At the r2SCAN+rVV10 level, the reaction O-WCl4* + AlHMe2 → O-WHCl3* + AlMe2Cl (ligand swap with a co-reactant; following O-H* + WCl5 → O-WCl4* + HCl; the grafted W is bonded to one O and one OH of the surface) on α-cristobalite SiO2(101) with 4.9 Q3 silanols (single Si-OH) per nm² (1.63 nm² simulation cell) shows a d(W–H) at the TS (bond formed) of 1.74 Å, a d(Al–Cl) at the TS (bond formed) of 2.91 Å, a d(H–Al) at the TS (bond cleaved) of 2.00 Å, a d(W–Cl) at the TS (bond cleaved) of 2.35 Å and a lower bound on the imaginary vibrational wavenumber of the transition state of 77 cm^-1.